Calculated properties

Q: What does r2SCAN-L give for intermetallic Cu9Ni2Au [P4/mmm] (constrained to the Pd9Ni2Au lattice)?
A: The density of electronic states g(E) within roughly 0.4 eV on either side of the Fermi level is 0.746 states/eV per atom.

Q: What does DFT-LDA give for AgGe2Te3 [C2/c] (+2% biaxial strain in the (010) plane, other dimensions held)?
A: The density of electronic states g(E) within roughly 0.4 eV on either side of the Fermi level is 0.480 states/eV per atom.

Q: What does r2SCAN+SOC give for BiSc8SbTe6 [Fmm2]?
A: The density of electronic states g(E) within roughly 0.4 eV on either side of the Fermi level is 0.604 states/eV per atom.

Task: estimate the HLE17 result for Hf3Zr2VN6 [P3m1].
Answer: density of electronic states g(E) within roughly 0.4 eV on either side of the Fermi level 0.484 states/eV per atom

Task: estimate the r2SCAN meta-GGA result for Ni4AgSe8 (nickel silver selenide) [F-43m].
Answer: density of electronic states g(E) within roughly 0.4 eV on either side of the Fermi level 0.555 states/eV per atom

Q: What does HSE06 hybrid DFT give for Ir4Rh4Zn4Al3In [P-42m] (remark: doubtful)?
A: The density of electronic states g(E) within roughly 0.4 eV on either side of the Fermi level is 0.229 states/eV per atom.

Q: What does HSE06 hybrid DFT give for UCo2Si2 [Fmmm] (+3% biaxial strain in the (001) plane)?
A: The density of electronic states g(E) within roughly 0.4 eV on either side of the Fermi level is 0.359 states/eV per atom, the DOS spin polarization near E_F is 1.52 % and the maximum local spin moment is 2.239 Bohr magnetons.

Task: estimate the r2SCAN meta-GGA result for Ni3PdTi2HfP4 [Pm] (biaxially strained by +2% in the (001) plane, cell otherwise fixed).
Answer: density of electronic states g(E) within roughly 0.4 eV on either side of the Fermi level 0.359 states/eV per atom, strain energy 12.76 meV/atom and average in-plane stress (tensile positive) 6.848 GPa

Task: estimate the BLYP result for Al2CuCoRu2Ti2 [P-4m2] (P-4m2 ordering, 33% unlike pairs).
Answer: density of electronic states g(E) within roughly 0.4 eV on either side of the Fermi level 0.413 states/eV per atom

Task: estimate the SOGGA result for intermetallic Ta2NbW5 [Fmmm].
Answer: density of electronic states g(E) within roughly 0.4 eV on either side of the Fermi level 0.516 states/eV per atom

Q: What does N12 give for Au2GaSe3 (gold gallium selenide) [Cc] (constrained to the Au2GaTe3 lattice)?
A: The density of electronic states g(E) within roughly 0.4 eV on either side of the Fermi level is 0.531 states/eV per atom.

Task: estimate the r2SCAN+rVV10 result for intermetallic Ni6Al5Ga [Cmmm].
Answer: density of electronic states g(E) within roughly 0.4 eV on either side of the Fermi level 0.433 states/eV per atom

Q: What does HSE06 hybrid DFT give for intermetallic Ag2Co8Ni [C2/m] (constrained to the Rh2Co8Ni lattice)?
A: The density of electronic states g(E) within roughly 0.4 eV on either side of the Fermi level is 0.326 states/eV per atom, the DOS spin polarization near E_F is -38.36 % and the maximum local spin moment is 2.129 Bohr magnetons.

Task: estimate the GAM result for Pb2Sr3Ba3SiGe3 [C2].
Answer: density of electronic states g(E) within roughly 0.4 eV on either side of the Fermi level 0.643 states/eV per atom

Task: estimate the rev-vdW-DF2 result for PbAs [C2/m] (-4.5% uniaxial strain along [001], other dimensions held).
Answer: density of electronic states g(E) within roughly 0.4 eV on either side of the Fermi level 0.253 states/eV per atom, strain energy 15.32 meV/atom and uniaxial stress (tension positive) -3.789 GPa

Q: What does HSE06 hybrid DFT give for intermetallic Sc3CoRh2Pt6 [C2/m] ((001)-plane biaxial strain: -1.2%)?
A: The density of electronic states g(E) within roughly 0.4 eV on either side of the Fermi level is 0.411 states/eV per atom, the DOS spin polarization near E_F is 4.07 %, the maximum local spin moment is 2.483 Bohr magnetons, the strain energy is 5.925 meV/atom and the average in-plane stress (tensile positive) is -5.379 GPa.

Task: estimate the LAK result for SnHg5S6 (tin mercury sulfide) [P2/m].
Answer: density of electronic states g(E) within roughly 0.4 eV on either side of the Fermi level 0.175 states/eV per atom

Task: estimate the TASK result for Sc2In2Al3Sb7 (scandium indium aluminum antimonide) [Cm].
Answer: density of electronic states g(E) within roughly 0.4 eV on either side of the Fermi level 0.358 states/eV per atom

Q: What does DFT (PBEsol) give for intermetallic TiVMn4 [P-3m1]?
A: The density of electronic states g(E) within roughly 0.4 eV on either side of the Fermi level is 1.404 states/eV per atom.

Task: estimate the OFR2 result for Ni2CaSb2O4Se2 [I4/mmm].
Answer: density of electronic states g(E) within roughly 0.4 eV on either side of the Fermi level 0.486 states/eV per atom

Q: What does r2SCAN-L give for intermetallic Pd3Ni4 [Imm2] (ISPIN = 1)?
A: The density of electronic states g(E) within roughly 0.4 eV on either side of the Fermi level is 2.115 states/eV per atom.

Q: What does N12 give for Zr3PdSi3 (zirconium palladium silicide) [C2/m] ((001)-plane biaxial strain: +1.5%)?
A: The density of electronic states g(E) within roughly 0.4 eV on either side of the Fermi level is 0.472 states/eV per atom.

Q: What does DFT (PBEsol) give for Ti6C3N2 [C2/m] (-3% biaxial strain in the (010) plane)?
A: The density of electronic states g(E) within roughly 0.4 eV on either side of the Fermi level is 0.334 states/eV per atom, the strain energy is 32.34 meV/atom and the average in-plane stress (tensile positive) is -16.86 GPa.

Task: estimate the vdW-DF3-opt1 result for ZrTeSe [P1].
Answer: density of electronic states g(E) within roughly 0.4 eV on either side of the Fermi level 0.339 states/eV per atom